Calculated properties

## cubic gallium monophosphide (GaP) (#216), C_Ga at the (111) CTB, rotation twin, charge state +1, relative to the same bulk site on the lower-energy side of the polar boundary
r²SCAN (VASP) results
remark: not checked against measurements; uncertain by about 0.005 eV from the potential step across the fault
relative energy of the site in a hexagonally stacked layer 1.2 Å from the fault centre towards the anion-terminated face: 0.049 eV
site energy ΔE in a cubic stacking environment, 2.0 Å from the centre of the planar defect towards the cation-terminated face: -0.032 eV
site energy E$_{site}$ in cubic (ABC) stacking at a distance of 4.3 Å from the central plane of the fault in the anion-face direction: 0.020 eV
site energy ΔE in a cubic stacking environment, 5.1 Å from the centre of the planar defect towards the cation-terminated face: 0.001 eV
site energy E$_{site}$ in cubic (ABC) stacking at a distance of 7.5 Å from the central plane of the fault in the anion-face direction: 0.002 eV

## BP (F-43m), N on P's site at the coherent twin boundary on (111), a rotation twin, charge 0, relative to its site in the bulk
PBEsol on rescaled r²SCAN geometries (VASP) results
remark: not checked against measurements
E$_{seg}$ (hexagonal stacking, 1.0 Å from the fault midplane toward the cation face): 0.094 eV
site energy E$_{site}$ in cubic (ABC) stacking at a distance of 1.6 Å from the central plane of the fault in the anion-face direction: 0.016 eV
site energy E$_{site}$ in cubic (ABC) stacking at a distance of 4.3 Å from the central plane of the fault in the anion-face direction: 0.003 eV

## hexagonal cadmium(II) selenide (CdSe) (#186), selenium vacancy at the (0001) I2 stacking fault, net charge 0, measured from its energy on the bulk site
r²SCAN (VASP) results
remark: not checked against measurements
site energy E$_{site}$ in cubic (ABC) stacking at a distance of 0.4 Å from the central plane of the fault in the anion-face direction: 0.021 eV
site energy ΔE in a cubic stacking environment, 3.1 Å from the centre of the planar defect towards the cation-terminated face: 0.025 eV
relative energy of the site in a hexagonally stacked layer 4.0 Å from the fault centre towards the anion-terminated face: -0.006 eV
relative energy of the site in a hexagonally stacked layer 11.1 Å from the fault centre towards the anion-terminated face: 0.000 eV

## cubic indium monophosphide (InP) (#216), He in an interstitial site at the coherent twin boundary with (111) twin plane, rotation twin, charge state 0, relative to the most stable bulk site
HSE06 on r²SCAN geometries (VASP) results
remark: not checked against measurements
relative energy of the site coordinated by 3 In and 3 P atoms, 0.1 Å from the fault centre towards the anion-terminated face: -0.190 eV